Computed values

crystal  space group  case  functional  remark  result
HgMg₄S₅  I-4, #82  -  PBEsol  -  volume 23.0 Å³/atom
Cu6InO8  Fm-3m  -  rSCAN  doubtful: it includes the strain energy of another functional's geometry  formation energy -0.92 eV/atom
Ti5Ta  P-62m  +2.4% uniaxial strain along [0001], other dimensions held  PBEsol+SOC  -  density of states within about 0.2 eV of the Fermi level 1.516 states/eV per atom; energy relative to the unstrained cell 6.269 meV/atom; uniaxial stress, positive in tension 4.867 GPa
Cu4Co8Sn3Si  R-3m  at 8 GPa  r2SCAN  doubtful  volume 11.9 Å³/atom
Zr3AlN  Cmcm  +3% uniaxial strain along [010]  r2SCAN  -  density of states within about 0.2 eV of the Fermi level 0.551 states/eV per atom; energy relative to the unstrained cell 8.038 meV/atom; uniaxial stress, positive in tension 4.671 GPa
MnFe₁₁Ir₄  Pm-3m, #221  +0.8% isotropic strain within the (001) plane  PBEsol  -  calculated band gap 0.00 eV
Sr2TeSeV4O16  C2/m  +1% uniaxial strain along [100]  PBEsol  -  mean electron effective mass 1.15 m_e
LaKF4  P4/mmm  on the lattice of LaAgF4  HSE06  doubtful  hole mass (harmonic mean over directions) 2.559 m_e
ZrTiPd₂Si₄  Pm, #6  -0.75% isotropic strain within the (001) plane  PBEsol  -  volume 15.2 Å³/atom
RuCo4Cu4  I4/mmm  -  r2SCAN  -  density 9.426 g/cm³; mean distance to the nearest neighbour 2.467 Å; lattice constant a 7.579 Å; lattice constant c 3.625 Å; mean distance from the Co site to its 12 nearest neighbours 2.521 Å
TaMo₂Si₂C₅  P3m1, #156  -  r2SCAN  -  volume 12.1 Å³/atom
Pb₂TaO₄  I4/mmm, #139  -  MACE-MPA-0 (machine-learned potential)  -  volume 15.9 Å³/atom
Ba₃SrO₄  Amm2, #38  -  DD-r²SCANH  -  calculated smallest direct gap 4.422 eV
Ir₃Co₁₃  Cmm2, #35  -  PBEsol  -  density 12.52 g/cm³; mean distance to the nearest neighbour 2.450 Å; lattice constant a 5.099 Å; lattice constant b 8.077 Å; lattice constant c 8.649 Å; mean distance from the Ir site to its 12 nearest neighbours 2.548 Å
Mn₆SiGeC₂  I-42m, #121  +3% isotropic strain within the (001) plane  LDA  -  density of states within about 0.2 eV of the Fermi level 0.870 states/eV per atom; spin polarisation near the Fermi level -7.74 %; largest spin moment on one atom 2.335 μB
In₂ZnSnSe₄  I-42m, #121  -  SevenNet-0 (machine-learned potential)  -  volume 27.8 Å³/atom
CaAuGa₃  I4mm, #107  -  r2SCAN  -  lowest optical phonon at the zone centre (negative if imaginary) 67.46 cm⁻¹
Nb₃Ni₂AgAl₁₅  Cm, #8  -  HSE06  -  calculated band gap 0.00 eV
SnGe4S3Te2  R3m  +1.6% biaxial strain in the (0001) plane  r2SCAN  -  lattice constant a 4.057 Å; lattice constant c 52.41 Å; density 5.073 g/cm³; mean distance to the nearest neighbour 2.698 Å; shortest distance from S to its first shell of neighbours 2.595 Å; longest distance from S to its first shell of neighbours 3.103 Å
GeGaBiSe  P3m1, #156  in the unit cell of GeGaSbSe  rev-vdW-DF2  -  bulk modulus 38 GPa
CaAu5Si2  Immm  +1% uniaxial strain along [010]  PBEsol  -  density of states within about 0.2 eV of the Fermi level 0.323 states/eV per atom; energy relative to the unstrained cell 0.883 meV/atom; uniaxial stress, positive in tension 1.508 GPa
NbF4  I4/mmm  -  HSE06+D3(BJ)  -  calculated band gap 0.00 eV
CaCdMo₂O₈  I-4, #82  -  HSE06  -  calculated band gap 4.14 eV
C10H6Cl2N2O4  P-1  +1% biaxial strain in the (001) plane  r²SCAN+D3(BJ)  -  calculated band gap 1.55 eV